Ga on the Hf site adjacent to Y on the Hf site in HfZrO$_4$ (Pc, monoclinic) (polar orthorhombic phase, Hf and Zr in alternate (001) planes, charge -1, spin 1/2, about C1 symmetry, nucleus: O with 1 Zr at 2.06 Å, 1 Hf at 2.10 Å and 1 Y at 2.15 Å, 2.92 Å from the atom with the most spin) was studied in r2SCAN on HSE06 geometries (remark: a lower, rearranged state exists; in a test radical the isotropic part was over 25% off the all-electron value), where its Fermi contact hyperfine coupling a$_{iso}$ of ¹⁷O equals -5.45 MHz and its anisotropic part b of the ¹⁷O hyperfine interaction (A∥ = a$_{iso}$ + 2b) equals -4.80 MHz.
Within DD-PBE0 on HSE06 geometries, Ti on the Hf site adjacent to an O vacancy defect in HfO$_2$ (Pca2$_1$, orthorhombic) (charge +1, spin 1/2, on the O site with 4 Hf at a mean 2.18 Å, about C1 symmetry, nucleus: O with 2 Hf at 2.05 to 2.09 Å and 1 Ti at 2.14 Å, 2.14 Å from the atom with the most spin) (remark: the electron may be partly the host's own) is found to have a Fermi contact hyperfine coupling a$_{iso}$ of ¹⁷O of 1.50 MHz, an anisotropic part b of the ¹⁷O hyperfine interaction (A∥ = a$_{iso}$ + 2b) of -2.46 MHz, a ¹⁷O quadrupole coupling constant of 2.61 MHz and a local spin population from Voronoi analysis of 0.024 electrons.
Within r2SCAN on HSE06 geometries, Ga on Zr's site next to a vacancy of O in monoclinic ZrO2 (P21/c) (charge +2, spin 1/2, on the O site with 3 Zr at a mean 2.09 Å, about C1 symmetry, nucleus: O with 1 Ga at 1.92 Å and 2 Zr at 2.07 to 2.20 Å, 2.57 Å from the atom with the most spin) (remark: in a test radical the isotropic part was over 25% off the all-electron value) is found to have a Fermi contact hyperfine coupling a$_{iso}$ of ¹⁷O of -20.5 MHz and an anisotropic part b of the ¹⁷O hyperfine interaction (A∥ = a$_{iso}$ + 2b) of -15.7 MHz.
Within DD-PBE0 on HSE06 geometries, Ag on the Ga site in β-Ga$_2$O$_3$ (charge +1, spin 1/2, on the Ga site with 6 O at a mean 2.00 Å, about C1 symmetry, nucleus: O with 3 Ga at 1.87 to 2.04 Å and 1 Ag at 2.22 Å, 4.36 Å from the atom with the most spin) is found to have a Fermi contact hyperfine coupling a$_{iso}$ of ¹⁷O of -50.6 MHz, an anisotropic part b of the ¹⁷O hyperfine interaction (A∥ = a$_{iso}$ + 2b) of -28.6 MHz, a ¹⁷O quadrupole coupling constant of -1.91 MHz and a local spin population from Voronoi analysis of 0.167 electrons.
Within HSE06, Ni on the Al site in alpha-Al$_2$O$_3$ (R-3c, rhombohedral) (charge 0, spin 1/2, about C1 symmetry, nucleus: O with 3 Al at 1.84 to 1.96 Å and 1 Ni at 2.01 Å, 2.01 Å from the atom with the most spin) is found to have a Fermi contact hyperfine coupling a$_{iso}$ of ¹⁷O of -43.9 MHz, an anisotropic part b of the ¹⁷O hyperfine interaction (A∥ = a$_{iso}$ + 2b) of -12.7 MHz, a ¹⁷O quadrupole coupling constant of 2.68 MHz, a η of 0.46, a local spin population from Voronoi analysis of 0.066 electrons and a s-projected spin magnetization within the atom's PAW sphere of 0.005 electrons.
Within PBEsol on HSE06 geometries, Cr on the La site in hexagonal La$_2$O$_3$ (P-3m1, trigonal) (charge -2, spin 5/2, about C1 symmetry, nucleus: O with 3 La at 2.35 to 2.36 Å and 1 Cr at 2.63 Å, 2.63 Å from the atom with the most spin) (remark: this charge is never the stable one; the ground state is unsure) is found to have a Fermi contact hyperfine coupling a$_{iso}$ of ¹⁷O of -4.43 MHz, an anisotropic part b of the ¹⁷O hyperfine interaction (A∥ = a$_{iso}$ + 2b) of -0.26 MHz, a ¹⁷O quadrupole coupling constant of -1.75 MHz and a local spin population from Voronoi analysis of 0.049 electrons.
Ga on Ti's site next to interstitial H in rutile TiO2 (P42/mnm) (charge -1, spin 1/2, about C1 symmetry, nucleus: O with 3 Ti at 1.87 to 2.04 Å, 2.04 Å from the atom with the most spin) was studied in r2SCAN on HSE06 geometries (remark: in a test radical the isotropic part was over 25% off the all-electron value), where its Fermi contact hyperfine coupling a$_{iso}$ of ¹⁷O equals 3.44 MHz and its anisotropic part b of the ¹⁷O hyperfine interaction (A∥ = a$_{iso}$ + 2b) equals -1.88 MHz.
Within HSE06, Cd on the Ge site in rutile GeO$_2$ (P4$_2$/mnm, tetragonal) (charge -1, spin 1/2, about D2h symmetry, nucleus: O with 2 Ge at 1.79 Å and 1 Cd at 2.11 Å, 2.11 Å from the atom with the most spin, mean of 2 alike) is found to have a Fermi contact hyperfine coupling a$_{iso}$ of ¹⁷O of 8.39 MHz, an anisotropic part b of the ¹⁷O hyperfine interaction (A∥ = a$_{iso}$ + 2b) of -0.08 MHz, a local spin population from Voronoi analysis of -0.005 electrons, a s-projected spin magnetization within the atom's PAW sphere of -0.001 electrons and a local p-channel spin population (PAW-sphere projection) of -0.002 electrons.